Simulation summary

- LaAuGe in P-6m2: GGA-PBEsol electronic DOS in a window of about ±0.4 eV centered on the Fermi energy 0.671 states/eV per atom
- ZnGePAs in I212121: GGA-PBEsol ΔEf -0.16 eV atom⁻¹
- stannite Cu2CdSnS4, tellurium substituting for copper (Te_Cu), 1 in 8: r2SCAN+rVV10 (remark: doubtful: the moment doesn't fit the electron count, so bands are partly filled on this k-mesh) net μ_spin per cell 0.640 μ_B, largest atomic spin magnetic moment 0.144 μ_B
- Ba2Sc2Sb2P(100) in I4/mmm, 12.3 Å film: r2SCAN+SOC theoretical VBM–CBM gap 0.00 eV
- Hf3Ir2PdZnIn2 in Amm2: GGA-PBEsol electronic DOS in a window of about ±0.4 eV centered on the Fermi energy 0.483 states/eV per atom
- CuGe2As3 in Cc, (010) surface, 11.9 Å film: r2SCAN+D3(BJ)-ATM+SOC (remark: doubtful: it includes the strain energy of another functional's geometry) surface energy 0.85 J/m2
- Ag3NO3Se in R3c, platinum substituting for silver (Pt_Ag), 1 in 12: r²SCAN substitution energy E_sub 1.50 eV
- MnPdCu4 in F-43m, neutral vacancy on the copper sublattice (V_Cu), 24-atom cell: HISS electronic DOS in a window of about ±0.4 eV centered on the Fermi energy 0.248 states/eV per atom, spin polarization ratio near the Fermi energy -8.31 %, net μ_spin per cell 18.81 μ_B, largest atomic spin magnetic moment 4.623 μ_B
- TlBC4N4 in C2/c, germanium substituting for carbon (Ge_C), 1 in 16: optB88-vdW (remark: doubtful: it includes the strain energy of another functional's geometry) substitution energy E_sub 2.61 eV
- Ag5ZnAs in P4/mmm: BEEF-vdW volume 19.7 Å3/atom
- WRh(110) in P4/mmm, 7.7 Å film: WC (remark: doubtful: it includes the strain energy of another functional's geometry) surface energy 3.54 J/m2
- Y5CuTe4 in I4/m, Au substituting for Cu, 1 in 4: r²SCAN lattice parameter a 9.667 angstrom, lattice parameter c 6.120 angstrom, average bond length at the dopant site (6 nearest neighbors) 2.927 angstrom, per-atom volume change ΔV/V0 0.498 %
- Mg2Rh3Si(010) in Cmmm, 6.3 Å film: r2SCAN+SOC surface energy 1.88 J/m2
- YHf4Co5(101) in P4/mmm, 9.2 Å film: r²SCAN E_vac − EF 3.71 eV
- Fe2Zr2CSi2 in C2/m: PET-OMat-S (machine-learned potential) ΔEf -0.74 eV atom⁻¹
- Ti2MoGa2 in P4/mbm, (101) surface, 12.1 Å film: HSE06 theoretical VBM–CBM gap 0.00 eV